Simulation summary

When a single phosphorus atom on the (111) face of gold is calculated with r2SCAN+rVV10, the shortest distance to an Au atom at the transition state of the lowest-barrier hop is 2.31 Å, the adatom height at the transition state of the easiest hop, relative to the clean surface's outermost atom is 1.56 Å, the Bader partial charge at the lowest-barrier hop's transition state is 0.16 e and the Hirshfeld spin moment (absolute value) of the diffusing adatom at the top of the lowest hopping barrier is 0.00 μ_B.